Computed values

formula  symmetry  theory  remark  result
Sr5In2Ge  I4/mcm  DFT-r2SCAN  elastically unstable  density 4.14 g/cm³
Y4Ag intermetallic  I4/mmm  DFT-r2SCAN  -  elastic constant (C11) 84.8 GPa; elastic constant (C12) 20.2 GPa; elastic constant (C13) 35.6 GPa; elastic constant (C33) 63.5 GPa; elastic constant (C44) 36.2 GPa; elastic constant (C66) 20.2 GPa